DFT results

Calculations on a free-standing (110) film of 6 cation layers cut from tetragonal (P42/nmc) HfO2 (indexed on a 3.6 × 3.6 × 5.2 Å cell, with 2 HF taken up on each face per 26 Å² cell) with r²SCAN+rVV10 (remark: the same calculation in HSE06 missed its lab check; it may have no barrier to the lower form; sensitive to the arrangement of H; only metastable; the k-mesh can miss a band edge) yield an ionisation potential from the bulk valence band maximum averaged over the two faces of 7.47 eV.
Calculations on a Ga atom (bonded to 4 O; 3.68 Å from the defect) at interstitial H (charge -1; as H on metal; nearest metals Ga at 1.6 Å, Zn at 1.7 Å, In at 2.9 Å, Zn at 3.0 Å and Zn at 3.5 Å) in InGaZnO$_4$ in the amorphous state with LAK on r²SCAN geometries (remark: such values missed their lab check; a learned potential made the glass; usually not the lowest form at this charge; includes a lasting rearrangement of the glass) yield a NQCC C_Q for Ga-71 of -17.1 MHz.
Calculations on non-polar orthorhombic (Pbcn) HfO2 with Ba on 9.38% of the cation sites and compensating vacancies on 4.69% of the O sites (stress-free, one quasi-random Hf29Ba3O61 cell) with DFT (r2SCAN) (remark: not checked against measurements) yield a minimum pseudocubic lattice parameter of 5.051 angstrom, an intermediate-length cell edge in the pseudocubic setting of 5.198 angstrom and a max(a$_{pc}$, b$_{pc}$, c$_{pc}$) of 5.520 angstrom.
With DFT (r2SCAN), we obtain for the N-Cu pair (N$_{O}$–Cu$_{i}$) in alpha-quartz silicon(IV) oxide (P3$_2$21, trigonal) (charge +2, C1 symmetry, atom: the defect's N, with 2 Si and 1 Cu as neighbours) an on-site IFC along the stiffest principal axis (rest of the lattice fixed) of 42.1 eV/Å², an on-site force constant along the intermediate principal axis (all other atoms fixed) of 20.8 eV/Å² and an on-site force constant along the softest direction (all other atoms fixed) of 9.08 eV/Å².
Calculations on Au_4 on bare Si(100)-p(2×2) with tilted (buckled) dimers (without surface reaction) with HSE06+D3(BJ)//r²SCAN+rVV10 (remark: the same calculation in r2SCAN+rVV10 missed its lab check; may include a change of the surface itself; rests on an intact structure that is metastable against reacting with the surface) yield an energy of the heaped or upright form less the flat-lying form of 0.71 eV.
Calculations on an O atom (bonded to C, and to Ru of the surface) of intact adsorbed acetic acid on Ru(0001) slab with an ordered (2×2) overlayer of O adatoms in threefold hcp positions (¼ monolayer) (0.99 nm⁻² coverage) with r²SCAN ΔSCF on r²SCAN+rVV10 geometries yield an O 1s binding energy (referenced to the Fermi level, calibrated to one measured line) of 532.13 eV.
With RPBE//rev-vdW-DF2, we obtain for *CH$_3$CC → *CH$_2$CC + *H over Mo(321) an E$_a$ from the adsorbed reactant of 0.51 eV.
Calculations on an isolated pair of neutral N and Ba atoms (lowest electronic state found, relative to the separate atoms) with scalar-relativistic LDA (remark: not checked against measurements) yield an interatomic potential energy U(r) at r = 1.1 Å of 35.90 eV, an interatomic potential energy U(r) at r = 1.2 Å of 19.61 eV, an interatomic potential energy U(r) at r = 1.3 Å of 9.736 eV, an interatomic potential energy U(r) at r = 1.4 Å of 3.825 eV, an interatomic potential energy U(r) at r = 1.5 Å of 0.319 eV and an interatomic potential energy U(r) at r = 1.6 Å of -1.739 eV.
Calculations on a single Rh adatom on bare CoSi2(111), ending in a Si-Co-Si trilayer with RPBE (remark: the same calculation in r2SCAN+rVV10 missed its lab check on metal adatoms) yield an adsorption energy referenced to the isolated gas-phase atom (negative if bound) of -5.846 eV.
Calculations on the gas-phase reaction [Mg(acac)2]2 → 2 Mg(acac)2 (acac: acetylacetonato) with ωB97M(2)//PBE0-D3(BJ) (remark: not checked against measurements) yield an enthalpy of dissociation at 298 K of 125.9 kJ/mol.